First-principles data

With G0W0 from r2SCAN, with the vacuum from r2SCAN, we obtain for a (111)-oriented surface of O7 Sc2 Ti2 (space group C2/m, monoclinic) (remark: about 0.9 eV more on a face of like energy) an electron affinity χ of the lowest-energy surface from G_0W_0 of 2.06 eV and an ionisation energy of the most stable surface (G₀W₀) of 8.03 eV.
With band alignment in G0W0 (on r2SCAN's bands), we obtain for a (110)-oriented surface of Ga2 Ge1 O5 (space group Pnnm, orthorhombic) an electron affinity χ of the lowest-energy surface from G_0W_0 of 5.50 eV.
Calculations on a (01-12)-oriented surface of F6 Si1 Zn1 (space group R-3, rhombohedral) with band alignment in G0W0 (on r2SCAN's bands) yield an electron affinity χ of the lowest-energy surface from G_0W_0 of 2.24 eV.
With band alignment in G0W0 (on r2SCAN's bands), we obtain for a (01-1)-oriented surface of Bi1 O4 Zr1 (space group P-1, triclinic) (remark: about 0.4 eV less on a face of like energy) an electron affinity χ of the lowest-energy surface from G_0W_0 of 4.58 eV.
Calculations on a (10-10)-oriented surface of As1 O4 Tl3 (space group P63, hexagonal) with G0W0 from r2SCAN, with the vacuum from r2SCAN yield an electron affinity χ of the lowest-energy surface from G_0W_0 of 2.43 eV and an ionisation energy of the most stable surface (G₀W₀) of 6.65 eV.
With G0W0 from r2SCAN, with the vacuum from r2SCAN, we obtain for a (10-1)-oriented surface of Mg4 N4 Ti1 (space group P-1, triclinic) an electron affinity χ of the lowest-energy surface from G_0W_0 of 2.18 eV and an ionisation energy of the most stable surface (G₀W₀) of 5.20 eV.
Calculations on a (21-34)-oriented surface of Ga1 O6 Sc3 (space group R-3, rhombohedral) with G0W0 from r2SCAN, with the vacuum from r2SCAN yield an electron affinity χ of the lowest-energy surface from G_0W_0 of 0.49 eV and an ionisation energy of the most stable surface (G₀W₀) of 7.59 eV.
Calculations on a (110)-oriented surface of Ge2 Lu2 O7 (space group C2/m, monoclinic) with G0W0 from r2SCAN, with the vacuum from r2SCAN yield an electron affinity χ of the lowest-energy surface from G_0W_0 of 2.44 eV and an ionisation energy of the most stable surface (G₀W₀) of 9.06 eV.
With band alignment in G0W0 (on r2SCAN's bands), we obtain for a (110)-oriented surface of Mo1 O6 Sc2 (space group P42/mnm, tetragonal) an electron affinity χ of the lowest-energy surface from G_0W_0 of 4.76 eV.
With G0W0 from r2SCAN, with the vacuum from r2SCAN, we obtain for the (001) surface of β-Sr2SiO4 (space group P21/c) (remark: about 1.2 eV more on a face of like energy) an electron affinity χ of the lowest-energy surface from G_0W_0 of -1.35 eV and an ionisation energy of the most stable surface (G₀W₀) of 6.15 eV.